Simulation summary

When gaseous Nb(NtBu)Cl2 (name: (tert-butylimido)dichloroniobium) is calculated with ωB97X-D3(BJ), the Nb-N distance is 1.722 Å, the Nb-Cl distance (center to ligand) is 2.315 Å, the Cl-Nb-Cl angle is 134 degrees and the Cl-Nb-N angle is 113 degrees.

We ran RPBE on N at the Σ11 STGB (boundary plane (113), tilt axis [1-10]) in fcc Cu (solute coverage of 1.18 nm⁻²) (remark: the same calculation in r2SCAN missed its lab check) and found that its segregation energy from its most stable site in bulk Cu (negative if bound) (most stable site) is -0.44 eV.

We ran HSE06 on SrPdSn3 in I4mm (structure optimized with r2SCAN) and found that its mean Fermi velocity is 9.19 ×10⁵ m/s.

When V_O with NH added, near the amorphous Al2O3/amorphous In3GaZn2O8 interface (in the amorphous Al2O3, 0.4 Å away from interface 1) is calculated with HISS (remark: one site in one model; a lower structure may be missing; not checked against measurements), the passivation reaction energy (negative if exothermic) exchanging atoms with N2 molecules and H2 molecules (Fermi level at mid-gap of amorphous In3GaZn2O8) is 2.84 eV and the passivation reaction energy (negative if exothermic) from NH3, releasing H2 (Fermi level at mid-gap of amorphous In3GaZn2O8) is 4.06 eV.